Calculated properties

| compound | symmetry | system | theory | remark | result |
|---|---|---|---|---|---|
| Zr3Ni2Cu | P4/mmm | - | DFT (r2SCAN) | - | formation energy from the elements -0.25 eV per atom |
| ordered Sb2Se0.5Te2.5 | Imm2, No. 44 | under 3 GPa | hybrid DFT (HSE06) | - | near-Fermi-level density of states (DOS, window half-width ≈ 0.2 eV) 0.538 states/eV per atom |
| YWN3 | R3c, No. 161 | - | DFT (r2SCAN) | - | elastic stiffness constant C11 388.4 GPa; elastic stiffness constant C12 183.3 GPa; elastic stiffness constant C13 102.3 GPa; elastic stiffness constant C33 210.8 GPa; elastic stiffness constant C44 25.74 GPa |
| Ba2Cu2CoO2Se2 | I4/mmm, No. 139 | - | MS1 | doubtful: it includes the strain energy of another functional's geometry | formation energy from the elements -1.35 eV per atom |
| CSe2 | P42/mnm, No. 136 | under 3 GPa | r2SCAN0 | - | computed Eg^dir 3.304 eV |
| Cs2ZnSi | Cmcm, No. 63 | - | hybrid DFT (HSE06) | - | distance from cesium to the furthest atom in its first coordination sphere 4.456 angstrom |
| Mg2GaSbN4 | Pm, No. 6 | - | DFT-PBEsol | - | energy relative to the Pmn21 ordering 65.05 meV/atom |
| Co2AuSn4 | R-3m, No. 166 | under 10 GPa | DFT (r2SCAN) | - | cell parameter a 4.053 angstrom; c-axis length 26.53 angstrom; mass density 10.43 g/cc; mean nearest-neighbour (NN) spacing 2.556 angstrom; minimum first-shell coordination distance d_min of Sn 2.524 angstrom; distance from tin to the furthest atom in its first coordination sphere 3.112 angstrom |
| ordered ZrTa0.5Nb0.5Ge | Immm, No. 71 | (001) plane strained biaxially by +2.4%, remaining dimensions unchanged | BEEF-vdW | doubtful: the average over energy may be far from the value at the Fermi level itself, and can even change the other way | near-Fermi-level density of states (DOS, window half-width ≈ 0.2 eV) 0.526 states/eV per atom |
| MgSc2SnO | P4/mmm | - | MACE-MPA-0 (machine-learned potential) | - | shear modulus (VRH average) 25.72 GPa; Young's modulus E in the Hill approximation 68.89 GPa; elastic stiffness constant C11 156.7 GPa; elastic stiffness constant C12 74.38 GPa; elastic stiffness constant C13 36.46 GPa; elastic stiffness constant C33 83.17 GPa |
| Na2CdBr4 | Cmmm | - | rSCAN | - | median ħω of optical transitions 8.785 eV |
| MnPtCu2 | I4/mmm, No. 139 | spin spiral, turn angle 120° | AM05 | - | total magnetic moment per atom 0.00 μ_B/atom |
| Mn3CoMoGe3 | P6322, No. 182 | - | MACE-MPA-0 (machine-learned potential) | - | volume per atom 14.3 Å3/atom |
| TaPt6Sb | P4/mmm, No. 123 | - | MACE-MPA-0 (machine-learned potential) | - | lowest zone-center optical phonon frequency (negative if imaginary) 18.20 cm-1 |
| MgPt2Al | P4/mmm, No. 123 | +1% [001] uniaxial strain | LAK | - | near-Fermi-level density of states (DOS, window half-width ≈ 0.2 eV) 0.251 states/eV per atom; mean Fermi velocity ⟨vF⟩ 8.330 10⁵ m/s |
| Pb2Sn2MgTe5 | R3m, No. 160 | - | DFT (r2SCAN) | - | direction-averaged hole mass mh (harmonic mean) 0.106 mₑ |